Calculated properties

monoclinic HfSnGe2O7 (C2); DFT-r2SCAN; energy offset between the first and second valence bands 1.68 eV